Simulation summary

[HSE06] baddeleyite-type HfO2, substitutional W impurity at the Hf site adjacent to a Hf vacancy, charge -3, spin 1/2, about C1 symmetry, nucleus: W with 7 O at 1.81 to 2.31 Å, part of the defect and with the most spin (remark: transition-metal guests' couplings missed their lab check; much of the isotropic part may be the PAW potential's error; the PAW potential made test molecules' isotropic parts too large; the orbital term is left out, and may be large; the isotropic part lacks core polarization; in a test radical the isotropic part was over 25% off the all-electron value): isotropic component of the ¹⁸³W hyperfine interaction = -183 MHz
[HSE06] beta-Ga2O3, substitutional Fe impurity at the Ga site adjacent to a substitutional S impurity at the O site, charge 0, spin 5/2, on the O site with 3 Ga at a mean 1.91 Å and the Ga site with 6 O at a mean 2.00 Å, about C1 symmetry, nucleus: O with 3 Ga at 1.86 to 2.10 Å and 1 Fe at 2.01 Å, 2.01 Å from the atom with the most spin: spin-up minus spin-down p occupation in the atom's PAW sphere = 0.073 electrons
[PBEsol on r²SCAN geometries] Nb4N3 (I4/mmm), Ge diffusion via vacancies, on Nb's site, paired with a vacancy of Nb (remark: the same calculation in r2SCAN missed its lab check): diffusion activation energy at constant vacancy concentration = 3.09 eV
[rev-vdW-DF2] substitutional Zn at the B site with an adjacent H adatom in a freestanding h-BN monolayer (remark: depends on the cell's size; a lower bound, as the guest's own compounds aren't counted; not checked against measurements): B-rich formation energy of the neutral defect, with Zn and H chemical potentials set by hcp Zn and gaseous H2 = 4.96 eV, N-rich formation energy of the neutral defect, with Zn and H chemical potentials set by hcp Zn and gaseous H2 = 2.41 eV